Computed values

[GGA-PBE] rhombohedral LaLuO3 (space group R-3c) (remark: without LO-TO splitting): highest Γ-point phonon frequency = 627 1/cm